Calculated properties

HgCd₄S₄Se (P1, No. 1), Sb on the S site (site 4 of 4), 1 in 16; r²SCAN+D3(BJ)-ATM (remark: doubtful: the moment doesn't fit the electron count, so bands are partly filled on this k-mesh); net spin moment of the cell 0.673 μB; largest spin moment on one atom 0.161 μB